Calculated properties

| Formula | Space group | Functional | Formation energy [eV/atom] |
|---|---|---|---|
| Li8Mn3Si4O15 | No. 8 | DFT-HSE06 | -2.47 |
| SrNi4Si | P3 | DFT-r2SCAN | -0.29 |
| Y2ScNi2Bi5 | No. 115 | r²SCAN+rVV10 | -0.64 |
| iridium diselenide (IrSe2) | No. 58 | r²SCAN+rVV10 | -0.31 |